Calculated properties

Si at the Σ11(113)[1-10] STGB in bcc W (1.0 solute atoms per nm²) was studied in r2SCAN meta-GGA (remark: this method missed its lab check), where its segregation energy from its most stable site in bulk W (negative if bound) (most stable site) equals -1.91 eV.